DFT results

O monovacancy with additional H and F near the interface of amorphous InGaZnO4 capped with amorphous SiO2 (model 2), 1.2 Å from interface 1 on the amorphous InGaZnO4 side
functional: HSE06
remark: one site in one model; the defect moves or rebonds away from this site; a nearby site is lower; a lower structure may be missing; not checked against measurements
passivation reaction energy (negative if exothermic) exchanging atoms with H2 molecules and F2 molecules, Fermi level at mid-gap of amorphous InGaZnO4: -3.83 eV
passivation reaction energy (negative if exothermic) from HF (Fermi level at mid-gap of amorphous InGaZnO4): -0.92 eV

an O vacancy with added H and F near the interface of amorphous Al2O3 on amorphous InGaZnO4, 0.6 Å into the amorphous Al2O3 from interface 1
functional: HSE06
remark: one site in one model; a lower structure may be missing; not checked against measurements
passivation reaction energy (negative if exothermic) exchanging atoms with H2 molecules and F2 molecules, Fermi level at mid-gap of amorphous InGaZnO4: -4.80 eV
passivation reaction energy (negative if exothermic) from HF (Fermi level at mid-gap of amorphous InGaZnO4): -1.90 eV

V_O + H + F complex near the a-Al2O3/a-InGaZn4O7 interface, 0.2 Å from interface 1 on the amorphous Al2O3 side
functional: r²SCAN
remark: one site in one model; a nearby site is lower; a lower state of another sort isn't counted; a lower structure may be missing; not checked against measurements
passivation reaction energy (negative if exothermic) exchanging atoms with H2 molecules and F2 molecules, Fermi level at mid-gap of amorphous InGaZn4O7: -4.82 eV
passivation reaction energy (negative if exothermic) from HF (Fermi level at mid-gap of amorphous InGaZn4O7): -2.01 eV

V_O + H + F complex near the a-HfO2/a-In3GaZn2O8 interface, 0.5 Å from interface 1 on the amorphous In3GaZn2O8 side
functional: HISS
remark: one site in one model; a lower structure may be missing; not checked against measurements
passivation reaction energy (negative if exothermic) exchanging atoms with H2 molecules and F2 molecules, Fermi level at mid-gap of amorphous In3GaZn2O8: -5.83 eV
passivation reaction energy (negative if exothermic) from HF (Fermi level at mid-gap of amorphous In3GaZn2O8): -2.79 eV